Task: estimate the GGA-PBEsol result for O diffusion along a Σ9 symmetric tilt grain boundary in bcc W with (114) boundary plane and [1-10] tilt axis (remark: the same calculation in r2SCAN missed its lab check).
Answer: activation energy including any defect formation (along [1-10]) 0.99 eV, activation energy including any defect formation (along [22-1]) 3.10 eV, activation energy in the easiest direction minus the bulk's 0.78 eV and activation energy in the easiest direction minus the bulk's, plus the segregation energy -2.18 eV